First-principles data

Compound & Space group & Method & Remark & ΔE$_{mix}$ vs. Fm$\bar{3}$m CdO and Fm$\bar{3}$m CaO [meV per atom] \\
\hline
CaCdO2 & P4/mmm & LAK & doubtful: it includes the strain energy of another functional's geometry & -15.48 \\